Computed values

r2SCAN predicts that Ti2W5 (space group #12) (+0.8% uniaxial strain along [010]) has a d_max from Ti to its first coordination shell of 3.199 Å and an average strain perpendicular to the loading direction of -0.245 %.
r2SCAN+rVV10 predicts that TiMnTe4 (space group #12) (at 4 GPa) has a d_max from Ti to its first coordination shell of 2.725 Å and a volumetric change of -8.964 %.
r2SCAN+D3(BJ) gives TiSe5 (space group #63) (+2.4% biaxial strain in the (010) plane) a d_max from Ti to its first coordination shell of 2.699 Å and a perpendicular strain ε⊥ along the (010) normal of -0.833 %.
r2SCAN predicts that Ti6CSe2 (space group C2/m) (-2.4% biaxial strain in the (001) plane) has a d_max from Ti to its first coordination shell of 2.683 Å and a perpendicular strain ε⊥ along the (001) normal of 2.252 %.